In_Zn in zinc telluride (ZnTe) (space group P6₃mc) (Wyckoff site 2b, x = 1/3, y = 2/3, z = 0.75) was studied in DD-RSH-CAM, where its (+1/-1) CTL above the VBM equals 2.04 eV and its (+1/-1) CTL below the CBM equals 0.77 eV.
Interstitial Li in cotunnite-type CaH2 (space group Pnma) was studied in r²SCAN with HSE06 band edges, where its (+1/0) CTL above the VBM equals 3.97 eV and its (+1/0) CTL below the CBM equals 0.08 eV.